First-principles data

## Si(111) with one F bonded to every outermost Si atom, etch step (*Si)3Si• + HCl(g) → (*Si)3SiCl + H(g) (the dangling bond taking Cl from HCl), simulation cell with a 1.15 nm² cross-section parallel to the surface
RPBE//r²SCAN+rVV10 results
remark: r2SCAN+rVV10 missed its lab check on barriers; semilocal DFT tends to lower or remove radicals' barriers
Ea from the adsorbed state: 0.91 eV
ETS − E_separated reactants: 0.93 eV
reverse barrier from the adsorbed products: 0.22 eV

## otherwise H-covered Si0.25Ge0.75(001)-2×1, strained to the lattice of Si (−3.0%), reaction Cl* + H* → HCl(g) (recombinative desorption) at the two atoms of one dimer (Si-Cl and Si-H), 2.36 nm² cell
rev-vdW-DF2//r²SCAN+rVV10 results
remark: r2SCAN+rVV10 missed its lab check on barriers; no saddle was found; one random arrangement of the alloy
Ea: 2.69 eV

## a-HfO2, reaction Hf-O + H2O → Hf-OH + H-O of one molecule with one Hf-O bond, representative scissile bond of 2.48 Å, attacked Hf center 7-fold coordinated by O, departing O 3-fold by Hf, angled 96° and 138° from that bond
r²SCAN+rVV10 results
remark: barely checked against measurements; a learned potential made the glass; other bonds change too; probably about 0.2 eV too low, to judge by coupled cluster on molecules; the search is unsure in glasses with a metal; includes the molecule's move from another atom, where it may react more easily; next to no barrier is left with zero-point energy
activation energy relative to the molecule's lowest-energy state next to the bond: 0.01 eV

## amorphous SiO2 with 4.1 OH per nm², reaction OH* + HexSH → C6H13S* + H2O (HexSH = hexanethiol), 1.45 nm² cell
optB88-vdW//r²SCAN+rVV10 results
remark: r2SCAN+rVV10 missed its lab check on barriers; one patch of a glass that a learned potential made; the slab has a lower form
activation barrier relative to the adsorbed state: 1.48 eV
energy of the transition state with respect to the separated reactants: 0.19 eV

## β-Si3N4(0001) surface with 6.0 NH2/nm² and 6.0 NH/nm², reaction N-AlMe2* + NH3 + NH3 → N-AlMe(NH2)* + CH4 + NH3 (co-reactant's ligand exchange; following N-H* + AlMe3 → N-AlMe2* + CH4; the grafted Al is bonded to one N and two NH2 of the surface), cell cross-section 1.50 nm² parallel to the surface
HSE06-D3(BJ)//r²SCAN+rVV10 results
remark: r2SCAN+rVV10 missed its lab check on barriers
Ea from the adsorbed state: 1.60 eV
ETS − E(separated reactants): 0.84 eV

## dimerized Ge(100)-(2×1) with one terminal Ge-H bond per dimer atom, etch step (*Ge)GeF3 + HF(g) + HF(g) → *GeH + GeF4(g) + HF(g) (HF breaking the last Ge-Ge back bond, with a second HF as the proton's relay; once the site has reacted with 2 HF), computational cell spanning 1.28 nm² in the surface plane
r²SCAN+rVV10 results
remark: this method missed its lab check on barriers; a barrierless path may exist; other bonds change too; the products lie above the transition state; the saddle covers only part of the step
Ea (from the adsorbed state): 1.62 eV
energy of the transition state with respect to the infinitely separated reactants: 0.78 eV

## bare wurtzite ZnO(10-10), reaction HfCl3* → HfCl2* + Cl* (further dissociation; following HfCl4 → HfCl3* + Cl*; the grafted Hf is bonded to three O of the surface), 1.34 nm² cell
rev-vdW-DF2//r²SCAN+rVV10 results
remark: not checked against measurements
Ea: 0.15 eV
reverse barrier: 0.52 eV

## bare monoclinic ZrO2(-111), etch step SF6(g) → F (on 1 Zr) + F (on 2 Zr) + SF4 (on 1 Zr), where the SF4 is held only through its F, with no bond from its S to the surface (SF6 breaking its S-F bond), 1.33 nm² cell
r²SCAN+rVV10 results
remark: not checked against measurements; its electronic state is in doubt; the path was followed in a higher electronic state
Ea from the adsorbed state: 1.57 eV
ETS − E_separated reactants: 1.13 eV
reverse barrier: 1.43 eV
overall activation energy, taken as the largest climb from any state to a later one: 1.57 eV

## clean GaAs(111)A-(2×2) surface, reaction CBr4(g) → CBr3* + Br* (dissociative adsorption; CBr3 goes to the As atom and Br to the Ga atom) at two bonded surface atoms (bare Ga and bare As), cell cross-section 1.66 nm² parallel to the surface
r²SCAN+rVV10 results
remark: this method missed its lab check on barriers
Ea from the adsorbed state: 0.26 eV
ETS − E(separated reactants): -0.36 eV
overall reaction barrier, maximum energy rise from any state to a subsequent state: 0.26 eV

## HfF4(100), ligand transfer F* + Hacac → acac* + HF, which hands acac to a top Hf atom (originally bonded to 6 F), 1.52 nm² cell
RPBE//r²SCAN+rVV10 results
remark: r2SCAN+rVV10 missed its lab check on barriers
Ea from the adsorbed state: 0.65 eV
ETS − E_separated reactants: 0.27 eV
reverse barrier from the adsorbed products: 0.16 eV
effective barrier including desorption, defined as the largest rise from any state to a later state: 0.65 eV

## clean Si(001)-2×1, with one Sn atom just under the site, reaction PH3(g) → PH2* + H* (dissociative adsorption) at the two atoms of one dimer (bare Si and bare Si), 2.36 nm² cell
HSE06-D3(BJ)//r²SCAN+rVV10 results
remark: r2SCAN+rVV10 missed its lab check on barriers; the adsorbed state is at another site
Ea from the adsorbed state: 0.88 eV

## 4H-SiC (11-20) surface with the remaining sites H-covered, reaction H(g) + NH2* → NH* + H2(g) (abstraction by a radical) at a surface Si atom, neighbouring C site occupied by H, cell area 1.07 nm²
ωB97M-V//r²SCAN+rVV10 results
remark: r2SCAN+rVV10 missed its lab check on barriers
Ea from the adsorbed state: 0.63 eV
ETS − E(separated reactants): 0.68 eV
reverse barrier from the adsorbed products: 0.45 eV
energetic span of the reaction path, desorption included (largest rise from any state to a later one): 0.68 eV

## hydrogen-passivated (2×1) reconstruction of the silicon (001) surface, outside the reaction site, reaction Si2H5* + H* → SiH2* + SiH4(g) (elimination from an adsorbed fragment; the group's SiH3 leaves with the other site's H) at neighbouring atoms of two dimers in one row (Ge-Si2H5 and Ge-H), cell cross-section 2.36 nm² parallel to the surface
HSE06-D3(BJ)//r²SCAN+rVV10 results
remark: not checked against measurements
Ea: 2.32 eV
reverse barrier from the adsorbed products: 1.50 eV

## clean (0001) surface of cobalt, reaction MoCp2H2 → C10H11Mo* + H* (by C-H scission; MoCp2H2 = bis(cyclopentadienyl)dihydridomolybdenum), cell footprint 0.84 nm²
r²SCAN+rVV10 results
remark: this method missed its lab check on barriers; a higher saddle may lie on the way; crowded by its periodic images; the adsorbed molecule has a nearly broken bond
activation barrier relative to the adsorbed state: 0.39 eV

## clean TiN(100), reaction Ru(dmbd)(CO)3 → Ru(dmbd)(CO)2* + CO* (Ru(dmbd)(CO)3 = tricarbonyl(2,3-dimethylbutadiene)ruthenium) at a full inhibitor layer of acetic acid (bound by AcOH → C2H3O2* + ½ H2; 5.6 per nm²), cell footprint 1.78 nm²
r²SCAN+rVV10 results
remark: not checked against measurements; from a constrained structure, not a true saddle; its electronic state is in doubt
activation barrier relative to the adsorbed state: 3.32 eV

## AlN(10-10) fully covered by NH2 on the top Al sites and H on the top N sites, one per site, reaction N-H* + MgCp2 → N-Mg(C5H5)* + CpH (first ligand exchange), cell cross-section 0.93 nm² parallel to the surface
r²SCAN+rVV10 results
remark: this method missed its lab check on barriers; a higher saddle may lie on the way
Ea from the adsorbed state: 1.00 eV
ETS − E(separated reactants): -0.11 eV
reverse barrier from the adsorbed products: 0.13 eV
energetic span of the reaction path, desorption included (largest rise from any state to a later one): 1.32 eV

## clean (110) surface of tungsten, reaction SiMe3Cl → C3H8ClSi* + H* (by C-H scission; SiMe3Cl = chlorotrimethylsilane), cell footprint 1.13 nm²
optB88-vdW//r²SCAN+rVV10 results
remark: r2SCAN+rVV10 missed its lab check on barriers
activation barrier relative to the adsorbed state: 0.68 eV
energy of the transition state with respect to the separated reactants: -0.05 eV

## bare α-MoO3(010), ligand transfer O* + SF4 → O-SF3* + F*, which hands F to a top Mo atom (originally bonded to 6 O), 1.29 nm² cell
rev-vdW-DF2//r²SCAN+rVV10 results
remark: not checked against measurements; a lower path may exist; the slab may be too thin
Ea from the adsorbed state: 0.67 eV
ETS − E_separated reactants: 0.44 eV
reverse barrier: 0.05 eV
overall activation energy, taken as the largest climb from any state to a later one: 0.67 eV

## hydroxylated β-Ga2O3(010), with 5.8 terminal OH and 5.8 bridging OH per nm², reaction OH* + aniline → NHPh* + H2O (surface group's replacement), 1.37 nm² cell
RPBE//r²SCAN+rVV10 results
remark: not checked against measurements; a higher saddle may lie on the way; the barrier may be largely the molecule's release from another site
Ea from the adsorbed state: 1.06 eV
ETS − E(separated reactants): 0.98 eV
reverse barrier from the adsorbed products: 0.03 eV
energetic span of the reaction path, desorption included (largest rise from any state to a later one): 1.06 eV

## amorphous Al2O3 with 7.2 F per nm², ligand transfer F* + AlH(CH3)2 → H* + AlF(CH3)2, which hands H to a top Al atom (originally bonded to 2 O and 2 F), 1.11 nm² cell
HSE06-D3(BJ)//r²SCAN+rVV10 results
remark: r2SCAN+rVV10 missed its lab check on barriers; no saddle was found; one patch of a glass that a learned potential made; the barrier may be largely the molecule's release from another site; the surface is metastable, as it has a lower form
Ea from the adsorbed state: 1.76 eV